Computed values

Compound & Space group & Case & Theory & Calculated band gap [eV] & expt. \\
\hline
InGaSSe & P6₃mc, No. 186 & +1.5% shear, axes [11̄00] and [0001] & optB88-vdW & 0.73 & - \\
Zr₂PdBi₃ intermetallic & P4̄m2, No. 115 & same cell size and shape as Zr₂PdSb₃ & HSE06 hybrid DFT & 0.00 & - \\
zirconium carbide (Zr₄C₅) & I4/m, No. 87 & same cell size and shape as Ti₄C₅ & HSE06 hybrid DFT & 0.00 & - \\
potassium rhodium telluride (KRhTe₂) & P3̄m1, No. 164 & - & OFR2 & 0.64 & - \\
sodium thallium indium chloride (NaTlIn₂Cl₄) & P2/m, No. 10 & - & DD-RSH-CAM & 2.78 & - \\
ordered Sn₀.₅Ge₀.₅O₂ & Cmmm, No. 65 & - & DD-PBE0 & 3.30 & - \\
MgAlGaSnAs4 & I-4 & - & HISS & 1.98 & - \\
LuIrCoIn intermetallic & F4̄3m, No. 216 & - & HSE06 hybrid DFT & 0.00 & - \\
manganese platinum germanide (Mn₂PtGe) & P4/mmm, No. 123 & - & HSE12 & 0.00 & - \\
RbAgF6 & R-3m & at 1.5 GPa & DSH & 6.49 & - \\
vanadium gallium oxide (V₃GaO₈) & Cm, No. 8 & - & r2SCAN meta-GGA & 0.00 & - \\
AuCu₄Ag intermetallic & F4̄3m, No. 216 & - & TM & 0.00 & - \\
ZnCd₂Al₃Bi₃Se₃ & Cm, No. 8 & - & HSE12 & 0.55 & - \\
Li₂TlAsI₆ & R3̄, No. 148 & uniaxial strain ε = +1% along [0001] & HSE06 hybrid DFT & 2.68 & - \\
AgGaSe₂O₈ & C2/m, No. 12 & - & HSE12s & 4.05 & - \\
calcium orthostannate & P2₁/m, No. 11 & at 4 GPa & HSE06 hybrid DFT & 4.21 & Ca2SnO4 (Pbam) at ambient pressure: band gap = 5.05 eV \\
alpha-GeTe & R3m & +1% biaxial strain in the (0001) plane & DD-r2SCANH & 0.75 & unstrained GeTe (R3m): optical gap = 0.8 eV (crystalline, approximate absorption edge, probably Burstein-shifted above the true gap) \\
AuGeSb & P3m1 & on the lattice of AuGeAs & r2SCAN meta-GGA & 0.00 & - \\
InGaB3As5 & Cm & - & HSE06 hybrid DFT & 0.75 & - \\
Al₃BP₄ & P4̄m2, No. 115 & same cell size and shape as Ga₃BP₄ & r2SCAN0 & 2.50 & - \\
lead tin sulfide (Pb₃SnS₄) & Amm2, No. 38 & -0.8% equibiaxial strain in (001) & r2SCAN-L & 0.87 & - \\
La₆AsP₃Se₂ & C2, No. 5 & - & r2SCAN+SOC & 0.00 & - \\
titanium vanadium germanide (TiVGe) & I4/mmm, No. 139 & ε = +1% along [100], all other strain components zero & HSEsol & 0.00 & - \\
Y₂Ag₂Se₃S & Cm, No. 8 & at 6 GPa & HISS & 2.71 & - \\
SrMgNiGa intermetallic & R3m, No. 160 & - & HSE06 hybrid DFT & 0.00 & - \\
ZrAuZn intermetallic & Amm2, No. 38 & - & HISS & 0.00 & - \\
bismuth sulfobromide & P2₁/m, No. 11 & +1.6% equibiaxial strain in (100) & evGW@r2SCAN & 2.66 & unstrained BiSBr (Pnma): optical gap = 1.96 eV (optical absorption) \\
gallium tin selenide (GaSnSe₃) & P3̄1m, No. 162 & - & PBEsol+D3 & 0.00 & - \\
scandium indium calcium selenide (ScInCaSe₃) & Cmcm, No. 63 & - & r2SCAN meta-GGA & 1.31 & - \\
Y₂AsBi & P4/nmm, No. 129 & - & HISS & 0.00 & - \\
beryllium lead tin telluride (BePb₂Sn₃Te₆) & C2/m, No. 12 & - & HSE06 hybrid DFT & 0.31 & - \\
zirconium titanium oxide (Zr₄Ti₂O₃) & C2/m, No. 12 & - & HSE06 hybrid DFT & 0.00 & - \\